Crystal	Case	Theory	Remark	Result
uncoated beta-Ga₂O₃(010)	ordered monolayer of the thiol C12H26S (R-SH → RS* + H*, R = dodecyl, H* on a surface anion), 3-molecule cell, 4.37 molecules/nm²	optB88-vdW on rev-vdW-DF2 geometries	not checked against measurements; the uncoated surface has a lower, rebuilt form; includes a rearrangement of the surface	ΔE_rxn per molecule (vs uncoated surface + gas, negative if favourable) -3.35 eV
CH₃OH* → CH₃O* + H* on Ru(0001) at a DMBD precoverage of 1.3 nm⁻²	1.59 nm² cell, dmbd: 2,3-dimethylbutadiene	harmonic transition-state theory on RPBE//rev-vdW-DF2	any barrier to entering the layer is left out	log₁₀ of the reaction probability per gas-surface collision at 300 °C, without blocking by the layer -8.9
initially bare tetragonal SrTiO3(001), SrO-ended, after adsorbing 0.8 HCl per nm²	reaction HCl(g) → HCl(surface, split or whole), 1.21 nm² cell	RPBE//r2SCAN+rVV10	not checked against measurements	mean energy change of the reaction on going from zero to this coverage -2.27 eV
α-cristobalite SiO2(101) with 4.9 single silanols per nm²	gain peak (mostly the O-H stretch of hydrogen-bonded OH bonded to Si; the higher in wavenumber of 2 such) in the infrared difference spectrum (after less before, reacting groups only, field normal to the surface, 20 cm-1 line width) of the step O-H* + RuCpEt(CO)2 → O-Ru(C5H5)(CO)2* + C2H6, 1.6 nm² cell	r2SCAN+rVV10	such values missed their lab check in r2SCAN+rVV10; the product may have lower forms	harmonic frequency ω 3625 cm-1
bare Co(0001) surface	surface Co atom (bonded to 9 Co, and to N of the adsorbate; 0.2 Å above the adsorbate-free surface's top heavy atom) beside reacted SiMe3(NHSiMe3) (split into C5H16NSi2 (on Co) and CH3 (on Co)), areal coverage of 0.68 per square nanometer	r2SCAN+rVV10	other products may be lower	min. Co-Co bond distance 2.47 angstrom; length of the longest cobalt–cobalt bond 2.58 angstrom; distance from surface Co to the bonded N atom of the adsorbate 2.13 angstrom
wurtzite GaN	substitutional Ge on the Ga site complexed with substitutional F on the N site (GeGa–FN), spin state with total moment 0 μB for defect charge +3 and 1 μB for defect charge +2	DFT (r2SCAN)	one charge is never the lowest (negative U); the pair isn't bound at some charges; one vibration describes it poorly; from an extrapolated curve; such barriers missed their lab check, and real ones can be far lower	Eb,n (classical, CC diagram, q = +3 before capture) 0.00 eV; Marcus electron-capture barrier, q = +3 0.00 eV; hole capture barrier from Marcus theory (initial charge state +2) 0.05 eV
gas-phase reaction TaBr₃I₂ + HI → TaBr₂I₃ + HBr	-	ωB97M-V//ωB97X-D3(BJ)	-	Eckart tunneling correction factor for the highest transition state at 100 °C 1.2; Eckart tunneling correction factor for the highest transition state at 200 °C 1.1; Eckart tunneling correction factor for the highest transition state at 300 °C 1.1; Eckart tunneling correction factor for the highest transition state at 400 °C 1.1
bare Cu(110)	Si atom (in ClH2Si; bonded to 2 H and Cl, and to 5 Cu of the surface) of the adsorbed product of the step SiH2Cl2 → SiH2Cl* + Cl*, coverage 0.93 per nm²	RPBE ΔSCF on r2SCAN+rVV10 geometries	not checked against measurements; the product may have lower forms	Si 2p3/2 CLS (reference: Si bonded to 2 H and 2 Cl in SiH₂Cl₂ gas, adsorbate-free surface WF added) -3.75 eV